Calculated properties

We ran DFT-PBEsol on Mo3 Nb1 (Fm-3m) and found that its volume per atom is 15.8 Å³ per atom.